Within r²SCAN, Pt_Cu (site 2 of 2) in Ni3Cu3Sn2 (Pmm2) (1 of 12 replaced) is found to have an electronic DOS in a window of about ±0.4 eV centered on the Fermi energy of 0.504 states/eV per atom.
Within WC, the AlBN2(11-20) surface (P3m1) (t_film = 5.7 Å) is found to have an E_vac − E_CBM of 2.75 eV.
the TaPbS2(11-20) surface (P63/mmc) (t_film = 8.4 Å) was studied in r2SCAN+SOC, where its work function φ equals 4.09 eV.
Within HSE06@PBE, a 2D sheet of InGaSSe (R3m) (layer count 3) (remark: doubtful) is found to have a valence band maximum below the vacuum level of 6.52 eV.
the LiH(001) surface (Fm-3m) (t_film = 4.0 Å) was studied in PBE0@PBE, where its E_vac − E_CBM equals 1.29 eV.
Within PBE+D3, the CdInAlO4(11-20) surface (R3m) (t_film = 6.6 Å) is found to have a valence band maximum below the vacuum level of 6.02 eV.
Within r2SCAN+D3(BJ)-ATM, the Li2VAlO4(100) surface (Pmmn) (t_film = 6.1 Å) (remark: doubtful: it includes the strain energy of another functional's geometry) is found to have a surface energy of 0.91 J m-2.
Hf2ZrNbTi4Si8 (Pmm2) was studied in GGA-PBE, where its D_calc equals 6.222 g/cm3, its mean nearest-neighbour (NN) spacing equals 2.642 angstrom, its lattice parameter along the a axis equals 3.730 angstrom, its lattice constant b equals 7.624 angstrom, its unit-cell parameter c equals 8.984 angstrom and its average distance between Zr and its 12 nearest neighbours equals 2.915 angstrom.